[DFT (PBE)] purple plague (AuAl2) in Fm-3m, at 10 GPa: near-Fermi-level density of states (DOS, window half-width ≈ 0.2 eV) = 0.291 states/eV per atom, ⟨v_F⟩ = 10.97 10⁵ m/s
[DFT (PBEsol)] hexagonal diamond silicon in P63/mmc: wavenumber of the lowest-lying optical phonon at the Brillouin zone centre (negative if imaginary) = 94.04 cm-1
[DFT (PBEsol)] MnFePtCo5 in Pmmm, -1.2% [001] uniaxial strain: maximum site-projected spin moment = 2.538 μ_B, energy difference ΔE with respect to the unstrained lattice = 1.590 meV/atom, stress along the uniaxial loading direction (positive for tension) = -3.272 GPa
[DFT (PBEsol)] Mg2Cd4Se3Te3 in P3m1, at the lattice parameters of Mg2Zn4Se3Te3: effective mass of electrons = 0.11 m_0
[DFT-LDA] V6PN2 in P-31c: enthalpy of formation = -0.87 eV per atom
[DFT (PBE)] ordered MoSe0.5S1.5, freestanding sheet, uniaxial ε = -2.4% along the shortest lattice translation: hole effective mass (harmonic mean over directions) = 0.626 m_0, energy difference ΔE with respect to the unstrained lattice = 7.128 meV/atom, uniaxial stress (tension positive) = -3.152 N/m
[HSE06@PBE] ordered In0.5GaAl0.5O3 in Cm: calculated energy band gap = 4.04 eV
[rev-vdW-DF2] KLiTe in P4/nmm, +3% (001) biaxial strain, out-of-plane dimension fixed: energy difference ΔE with respect to the unstrained lattice = 8.195 meV/atom, average in-plane stress (tensile positive) = 1.389 GPa